crystal  symmetry  theory  remark  m_e* [m_e]
Sc8AlInN10  R-3m  LDA  doubtful: the gap is so narrow that the bands may be inverted  0.31